Simulation summary

According to r²SCAN ΔSCF on r²SCAN+rVV10 geometries, a C atom (in C2H5S; bonded to 3 H and C) of reacted EtSH (split into C2H5S (on Ni) and H (on Ni)) on Ni(111) (clean surface) (θ = 1.20 nm⁻²) (remark: its lab check passed, but had no case like this; other products may be lower; the hole is probably overscreened in this small cell) has a binding energy of the C 1s photoemission line (zero at the Fermi level, calibrated using one measured line) of 284.88 eV. According to RPBE ΔSCF on r²SCAN+rVV10 geometries, a C atom (in C12H31MoN4, which has no bond to the surface; bonded to 3 H and C; one of 6 alike) of reacted Mo(NtBu)2(NMe2)2 (turned into C12H31MoN4 (with H from the slab, with no bond to the surface)) on Ru(0001) with 1 ML of H in fcc sites (θ = 0.63 nm⁻²) (remark: its lab check passed, but had no case like this; other products may be lower; the hole is probably overscreened in this small cell; a charge-transfer final state, so the main line may lie higher) has a binding energy of the C 1s photoemission line (zero at the Fermi level, calibrated using one measured line) of 285.88 eV. At the r²SCAN ΔSCF on r²SCAN+rVV10 geometries level, a C atom (in C3H7AlO; bonded to H, O and 2 C) of the adsorbed product of the step O-H* + O-AlMe(OiPr)* → (O)2Al(OiPr)* + CH4 (earlier: AlMe2(OiPr) monomer binds at O-H and loses Me as CH4) on hydroxyl-terminated hexagonal La<sub>2</sub>O<sub>3</sub>(0001) with a surface OH density of 10.0 nm⁻² (θ = 0.83 nm⁻²) (remark: its lab check passed, but had no case like this; one of several forms of this termination; the surface is metastable, as it has a lower form; the product may have lower forms; a little less sure, as it converged slowly) shows a binding energy E<sub>b</sub> of the carbon 1s level with respect to the vacuum level of the surface without adsorbates (calibrated to one measured line) of 290.56 eV. According to r²SCAN ΔSCF on r²SCAN+rVV10 geometries, a C atom (in C9H17N2Zr; bonded to 3 H and N; one of 4 alike) of the adsorbed product of the step ZrCp(NMe2)3 → Zr(C5H5)(NMe2)2* + NMe2* on bare wurtzite ZnO(10-10) (coverage 0.75 per nm²) (remark: its lab check passed, but had no case like this; the product may have lower forms) has a binding energy E<sub>b</sub> of the carbon 1s level with respect to the vacuum level of the surface without adsorbates (calibrated to one measured line) of 290.71 eV. At the r²SCAN ΔSCF on r²SCAN+rVV10 geometries level, a C atom (in C10H10Ni; bonded to H, 2 C and Ni; one of 8 alike) of reacted NiCp2 (inserted into a surface Si-Si bond) on Si(100)-2×1 surface saturated with H–Si–Si–OH dimers, all oriented the same way within a row (θ = 0.85 nm⁻²) (remark: its lab check passed, but had no case like this; the surface is metastable, as it has a lower form; other products may be lower) shows a binding energy E<sub>b</sub> of the carbon 1s level with respect to the vacuum level of the surface without adsorbates (calibrated to one measured line) of 289.12 eV. According to PBEsol ΔSCF on r²SCAN+rVV10 geometries, a C atom (bonded to 3 H and C; one of 4 alike) of intact adsorbed Hf(NEtMe)4 on Al(111) (clean surface) (θ = 0.69 nm⁻²) (remark: its lab check passed, but had no case like this; the hole is probably overscreened in this small cell; a charge-transfer final state, so the main line may lie higher) has a binding energy of the C 1s photoemission line (zero at the Fermi level, calibrated using one measured line) of 285.57 eV. At the PBEsol ΔSCF on r²SCAN+rVV10 geometries level, a C atom (bonded to 3 H and In; one of 3 alike) of intact adsorbed InMe3 on AlN (10-10) face with all top aluminum sites singly occupied by NH<sub>2</sub> and all top nitrogen sites singly occupied by hydrogen (θ = 1.08 nm⁻²) (remark: its lab check passed, but had no case like this) shows a binding energy E<sub>b</sub> of the carbon 1s level with respect to the vacuum level of the surface without adsorbates (calibrated to one measured line) of 287.56 eV. At the PBEsol ΔSCF on r²SCAN+rVV10 geometries level, a C atom (bonded to 3 H and C) of intact adsorbed acetic acid on hydroxylated (0001) surface of α-Al<sub>2</sub>O<sub>3</sub> with OH coverages of 5.1 nm⁻² (terminal) and 5.1 nm⁻² (bridging) (θ = 0.73 nm⁻²) (remark: a bond of the surface opens) shows a binding energy E<sub>b</sub> of the carbon 1s level with respect to the vacuum level of the surface without adsorbates (calibrated to one measured line) of 291.56 eV. According to PBEsol ΔSCF on r²SCAN+rVV10 geometries, a C atom (in C9H24HfN3; bonded to 2 H, N and C; one of 3 alike) of the adsorbed product of the step O-H* + Hf(NEtMe)4 → O-Hf(NEtMe)3* + HNEtMe on hydroxyl-terminated monoclinic ZrO<sub>2</sub> (-111) (terminal OH: 2.3 nm⁻², bridging OH: 2.3 nm⁻², H<sub>2</sub>O: 2.3 nm⁻²) (θ = 0.75 nm⁻²) (remark: its lab check passed, but had no case like this; the product may have lower forms) has a binding energy E<sub>b</sub> of the carbon 1s level with respect to the vacuum level of the surface without adsorbates (calibrated to one measured line) of 290.03 eV. According to PBEsol ΔSCF on r²SCAN+rVV10 geometries, a C atom (bonded to 3 H and C; one of 2 alike) of intact adsorbed acetylacetone (enol) on bare zinc-blende ZnS(110) (θ = 0.82 nm⁻²) (remark: its lab check passed, but had no case like this) has a binding energy E<sub>b</sub> of the carbon 1s level with respect to the vacuum level of the surface without adsorbates (calibrated to one measured line) of 291.05 eV. At the r²SCAN ΔSCF on r²SCAN+rVV10 geometries level, a C atom (in C5H5Mg; bonded to H, 2 C and Mg; one of 5 alike) of reacted MgCp2 (split into C5H5Mg (on Ir) and C5H5 (on Ir)) on Ir(111) (clean surface) (θ = 0.98 nm⁻²) (remark: its lab check passed, but had no case like this; other products may be lower; a charge-transfer final state, so the main line may lie higher) shows a binding energy of the C 1s photoemission line (zero at the Fermi level, calibrated using one measured line) of 284.05 eV. At the PBEsol ΔSCF on r²SCAN+rVV10 geometries level, a C atom (bonded to 3 H and Si; one of 3 alike) of intact adsorbed SiMe3(OH) on amorphous HfO<sub>2</sub> with 6.7 OH groups/nm² (θ = 0.84 nm⁻²) (remark: its lab check passed, but had no case like this; one small patch, and a learned potential made the glass) shows a binding energy E<sub>b</sub> of the carbon 1s level with respect to the vacuum level of the surface without adsorbates (calibrated to one measured line) of 288.78 eV. At the PBEsol ΔSCF on r²SCAN+rVV10 geometries level, a C atom (in C2H5; bonded to 2 H and C, and to Ga of the surface) of reacted GaEt3 (split into C4H10Ga (on O) and C2H5 (on Ga)) on bare (010) β-Ga<sub>2</sub>O<sub>3</sub> (θ = 0.73 nm⁻²) (remark: its lab check passed, but had no case like this; the surface is metastable, as it has a lower form; other products may be lower) shows a binding energy E<sub>b</sub> of the carbon 1s level with respect to the vacuum level of the surface without adsorbates (calibrated to one measured line) of 289.50 eV. At the RPBE ΔSCF on r²SCAN+rVV10 geometries level, a C atom (in C4H12NSi; bonded to 3 H and C; one of 3 alike) of the adsorbed product of the step SiH2(NHtBu)2 → SiH2(NHtBu)* + NHtBu* on clean (100)-oriented TiN surface (θ = 0.86 nm⁻²) (remark: its lab check passed, but had no case like this; the program warned about the relaxation's electronic state; the product may have lower forms; the hole is probably overscreened in this small cell) shows a binding energy of the C 1s photoemission line (zero at the Fermi level, calibrated using one measured line) of 286.22 eV. At the PBEsol ΔSCF on r²SCAN+rVV10 geometries level, a C atom (bonded to N and 5 Ta of the surface) of reacted CF (split into C (on N and Ta) and F (on Ta)) on bare cubic TaN(100), distorted (coverage 0.65 per nm²) (remark: its lab check passed, but had no case like this; the thin slab distorts; the surface is metastable, as it has a lower form; the slab is probably too thin, so it may be 0.4 eV off; other products may be lower) shows a binding energy of the C 1s photoemission line (zero at the Fermi level, calibrated using one measured line) of 284.40 eV. At the HSE06 ΔSCF on r²SCAN+rVV10 geometries level, a C atom (in CHF2; bonded to H and 2 F, and to C of the surface) of reacted CF2 (turned into CHF2 (with H from the slab, on C)) on (101) face of alpha-cristobalite (SiO<sub>2</sub>) bearing 4.9 silicon-bonded CH<sub>3</sub> groups per square nanometer (θ = 0.61 nm⁻²) (remark: its lab check passed, but had no case like this; other products may be lower) shows a binding energy E<sub>b</sub> of the carbon 1s level with respect to the vacuum level of the surface without adsorbates (calibrated to one measured line) of 294.72 eV. According to r²SCAN ΔSCF on r²SCAN+rVV10 geometries, a C atom (bonded to H, 2 C and La; one of 15 alike) of intact adsorbed LaCp3 on Cu(111) (clean surface) (θ = 1.14 nm⁻²) (remark: its lab check passed, but had no case like this; at best metastable, as a reacted form is lower) has a binding energy of the C 1s photoemission line (zero at the Fermi level, calibrated using one measured line) of 283.48 eV. According to PBEsol ΔSCF on r²SCAN+rVV10 geometries, a C atom (bonded to H, 2 C and Mo, and to Mo of the surface; one of 2 alike) of intact adsorbed Mo(C6H6)2 on Mo(110) (clean surface) (θ = 0.89 nm⁻²) (remark: its lab check passed, but had no case like this; partly dissociated, with a bond stretched by over 18%) has a binding energy of the C 1s photoemission line (zero at the Fermi level, calibrated using one measured line) of 284.48 eV. At the r²SCAN ΔSCF on r²SCAN+rVV10 geometries level, a C atom (bonded to H and 2 C, and to Ga of the surface) of intact adsorbed hexafluoroacetylacetone (enol) on clean (10-10)-oriented GaN surface (θ = 1.01 nm⁻²) (remark: its lab check passed, but had no case like this; at best metastable, as a reacted form is lower) shows a binding energy E<sub>b</sub> of the carbon 1s level with respect to the vacuum level of the surface without adsorbates (calibrated to one measured line) of 289.63 eV. According to HSE06 ΔSCF on r²SCAN+rVV10 geometries, a C atom (in C6H18N3Si; bonded to 3 H and N; C-N 1.50 Å; one of 4 alike) of reacted SiH(NMe2)3 (split into C6H18N3Si (on N and Si) and H (on N)) on bare (0001) β-Si<sub>3</sub>N<sub>4</sub> (θ = 0.67 nm⁻²) (remark: its lab check passed, but had no case like this; the surface is metastable, as it has a lower form; other products may be lower) has a binding energy E<sub>b</sub> of the carbon 1s level with respect to the vacuum level of the surface without adsorbates (calibrated to one measured line) of 291.26 eV. According to PBEsol ΔSCF on r²SCAN+rVV10 geometries, a C atom (bonded to O and Ru, and to 2 Co of the surface) of intact adsorbed tricarbonyl(1,3-cyclohexadiene)ruthenium on Co(0001) (clean surface) (θ = 1.19 nm⁻²) (remark: its lab check passed, but had no case like this) has a binding energy of the C 1s photoemission line (zero at the Fermi level, calibrated using one measured line) of 285.63 eV. According to PBEsol ΔSCF on r²SCAN+rVV10 geometries, a C atom (in C3H9Si; bonded to 3 H and Si; one of 3 alike) of reacted SiHMe3 (split into C3H9Si (on Pd) and H (on Pd)) on bare Pd(111) (coverage 0.95 per nm²) (remark: its lab check passed, but had no case like this; other products may be lower) has a binding energy of the C 1s photoemission line (zero at the Fermi level, calibrated using one measured line) of 283.13 eV. At the r²SCAN ΔSCF on r²SCAN+rVV10 geometries level, a C atom (in C5H5MgO3; bonded to H and 2 C; C-C 1.36 to 1.50 Å) of the adsorbed product of the step O-Mg(C5H5)* + O3 → O-Mg(C5H5O3)* (earlier: MgCp2 binds at O-H and loses Cp as CpH) on hydroxylated MgO(111), with 13.1 bridging OH per nm² (coverage 1.09 per nm²) (remark: its lab check passed, but had no case like this; the product may have lower forms) shows a binding energy E<sub>b</sub> of the carbon 1s level with respect to the vacuum level of the surface without adsorbates (calibrated to one measured line) of 286.89 eV. At the PBEsol ΔSCF on r²SCAN+rVV10 geometries level, a C atom (bonded to 3 H and N; one of 2 alike) of intact adsorbed HNMe2 on W(110) (clean surface) (θ = 0.88 nm⁻²) (remark: its lab check passed, but had no case like this) shows a binding energy of the C 1s photoemission line (zero at the Fermi level, calibrated using one measured line) of 285.68 eV.